## Ga at the Σ3 (112)[1-10] symmetric tilt grain boundary in bcc Mo, one solute atom per 0.73 nm²
RPBE results
remark: only its sign in r2SCAN was checked against measurements
Δ(2γ_int) per solute atom in the Rice-Wang model, solute at its most stable site on either fracture surface (negative = embrittling): -1.18 eV

## interstitial C at the metastable form of the Σ5 (310)[001] symmetric tilt grain boundary in θ-CuAl2, 0.91 nm² per solute atom
DFT-PBEsol results
remark: not checked against measurements; a lower structure may exist; on the faces it's nearly two separate defects; the fracture surfaces are metastable
Δ(2γ_int) per solute atom in the Rice-Wang model, solute at its most stable site on either fracture surface (negative = embrittling): -0.23 eV

## B (interstitial) at the CSL interface between MoSi2(110) (tetragonal) and TaN(0001) (WC prototype, N-terminated), area per solute 0.71 nm², supercell with 4:9 surface cells, rotation angle 0.1°, in-plane strains in TaN of 2.8% and 2.5%
DFT-PBEsol results
remark: the same calculation in r2SCAN missed its lab check; an idealized interface, with no sites tried inside the TaN; the fracture surfaces are metastable
solute-induced change in the work of separation per solute atom in the Rice-Wang model, solute on the MoSi2 side after fracture (negative = embrittling): 0.46 eV